Calculated properties

Within RPBE//r2SCAN+rVV10, the reaction O-H* + SiH2(NEt2)2 → O-SiH(NEt2)2* + H2 (first ligand exchange) on α-cristobalite SiO2(101) surface with 4.9 single silanol groups/nm² (1.63 nm² surface cell) (remark: r2SCAN+rVV10 missed its lab check on barriers) is found to have an activation barrier (from the adsorbed state) of 1.47 eV, a transition-state energy (relative to the separated reactants) of 1.68 eV, a reverse barrier (from the adsorbed products) of 2.03 eV and an overall barrier (largest rise from any state to a later one, desorption included) of 1.68 eV.
The reaction Al-O + CH3OH → Al-OCH3 + H-O of one molecule with one Al-O bond in Al2O3 in the amorphous state (for one 1.91 Å bond chosen as representative, with 5 O around the Al under attack and 4 Al around the leaving O, at 91°, 92° and 156° to the bond) was studied in PBE0-D3(BJ) on r2SCAN+rVV10 geometries (remark: barely checked against measurements; a learned potential made the glass; other bonds change too; probably about 0.2 eV too low, to judge by coupled cluster on molecules; the search is unsure in glasses with a metal; the attacked bond doesn't fully break), where its activation barrier (from the molecule's lowest state beside the bond) equals 1.59 eV.
The reaction SiH2Cl2(g) → SiHCl2* + H* (dissociative adsorption) at two neighbouring rebonded atoms at a step's foot (bare Si and bare Si) on otherwise H-saturated Si(001)(2×1) containing rebonded SB steps (surface cell area 4.73 nm²) was studied in r2SCAN+rVV10 (remark: this method missed its lab check on barriers; a barrierless path may exist), where its activation barrier (from the adsorbed state) equals 0.05 eV, its transition-state energy (relative to the separated reactants) equals -0.30 eV, its reverse barrier equals 2.37 eV and its overall barrier (largest rise from any state to a later one) equals 0.05 eV.
Within optB88-vdW//r2SCAN+rVV10, the reaction O-H* + Ru(chd)(CO)3 → O-Ru(CO)3(chd·H)* (Ru(chd)(CO)3 = tricarbonyl(1,3-cyclohexadiene)ruthenium) on amorphous HfO2 with 6.7 OH per nm² (1.19 nm² cell) (remark: r2SCAN+rVV10 missed its lab check on barriers; a lower path may exist; one patch of a glass that a learned potential made) is found to have an activation barrier (from the adsorbed state) of 2.16 eV and a transition-state energy (relative to the separated reactants) of 1.02 eV.